## palladium in #225, Br hopping between interstitial positions, Br2 atmosphere at 1 bar, treated as a dilute solid solution with no compound precipitation
r2SCAN + harmonic transition-state theory results
remark: not checked against measurements; run without spin, though r2SCAN would give the crystal moments; the small cell strains the interstitial, raising its energy; the small cell strains the saddle, raising its energy; the barrier differs much at the rougher settings that chose the path
log10 P (permeability in atoms/m/s, T = 100 °C): -41.4
log10 P (permeability in atoms/m/s, T = 400 °C): -14.9
log10 P (permeability in atoms/m/s, T = 800 °C): -2.6

## iridium monosilicide in #62, P hopping between interstitial positions, P on the Si site with that atom kicked out in the ground state, along the fastest diffusion direction, [010], at 1 bar P2, assuming a dilute solution and no compound formation
RPBE + harmonic transition-state theory on rescaled r2SCAN geometries and vibrations results
remark: not checked against measurements; the lowest interstitial has a host atom off its site, which may take a high barrier to reach; in the undisturbed crystal it would dissolve less, bind to vacancies more strongly and perhaps move faster; one saddle of the network is mostly a move of host atoms, with an assumed prefactor; one hop wasn't confirmed by a DFT saddle, so a barrier may be higher
log10 P (permeability in atoms/m/s, T = 100 °C): -15.5
log10 P (permeability in atoms/m/s, T = 400 °C): -0.9
log10 P (permeability in atoms/m/s, T = 800 °C): 5.8

## Au in Fm-3m, Cl migration by the interstitial mechanism, under 1 bar of Cl2, as if the solution stayed dilute and no compound formed
PBEsol + harmonic transition-state theory on rescaled r2SCAN geometries and vibrations results
remark: not checked against measurements; the small cell strains the interstitial, raising its energy; the small cell strains the saddle, raising its energy; the barrier differs much at the rougher settings that chose the path
log10 P (permeability in atoms/m/s, T = 100 °C): -33.4
log10 P (permeability in atoms/m/s, T = 400 °C): -10.2
log10 P (permeability in atoms/m/s, T = 800 °C): 0.6

## ruthenium dioxide in #136, P hopping between interstitial positions, highest-D direction, (001) in-plane, exposed to PH3 and H2 each at 1 bar, Henrian behavior and no compound precipitation assumed
r2SCAN + harmonic transition-state theory results
remark: not checked against measurements; run without spin, though r2SCAN would give the crystal moments; one saddle of the network is mostly a move of host atoms, with an assumed prefactor; a lower path may have been missed; beyond the dilute limit, so only a formal value
log10 P (permeability in atoms/m/s, T = 100 °C): 0.8
log10 P (permeability in atoms/m/s, T = 400 °C): 10.4
log10 P (permeability in atoms/m/s, T = 800 °C): 14.9

## TaC in Fm-3m, S migration by the interstitial mechanism, at rest S takes a site of C and pushes that atom out, under 1 bar each of H2S and H2, as if the solution stayed dilute and no compound formed
r2SCAN + harmonic transition-state theory results
remark: not checked against measurements; the small cell strains the interstitial, raising its energy; the small cell strains the saddle, raising its energy
log10 P (permeability in atoms/m/s, T = 100 °C): -118.5
log10 P (permeability in atoms/m/s, T = 400 °C): -56.9
log10 P (permeability in atoms/m/s, T = 800 °C): -28.3

## rhodium silicide in #62, S hopping between interstitial positions, via kick-out of Si by S, along the fastest direction [010], p(S2) = 1 bar, assuming a dilute solution and no compound formation
r2SCAN+rVV10 + harmonic transition-state theory on rescaled r2SCAN geometries and vibrations results
remark: not checked against measurements
log10 P (permeability in atoms/m/s, T = 100 °C): -41.1
log10 P (permeability in atoms/m/s, T = 400 °C): -15.1
log10 P (permeability in atoms/m/s, T = 800 °C): -2.9

## TaSi2 in P6222, P migration by the interstitial mechanism, on the way P takes a site of Si and pushes that atom out, in the fastest direction, along [001], under 1 bar each of PH3 and H2, as if the solution stayed dilute and no compound formed
r2SCAN+rVV10 + harmonic transition-state theory on rescaled r2SCAN geometries and vibrations results
remark: not checked against measurements; one saddle of the network is mostly a move of host atoms, with an assumed prefactor
log10 P (permeability in atoms/m/s, T = 100 °C): -40.7
log10 P (permeability in atoms/m/s, T = 400 °C): -12.5
log10 P (permeability in atoms/m/s, T = 800 °C): 0.7

## niobium trialuminide in #139, B hopping between interstitial positions, fast-diffusion direction, little anisotropy, B2H6/H2 atmosphere at 1 bar per gas, dilute-limit model excluding compound formation
r2SCAN+rVV10 + harmonic transition-state theory on rescaled r2SCAN geometries and vibrations results
remark: not checked against measurements
log10 P (permeability in atoms/m/s, T = 100 °C): -24.1
log10 P (permeability in atoms/m/s, T = 400 °C): -1.0
log10 P (permeability in atoms/m/s, T = 800 °C): 10.1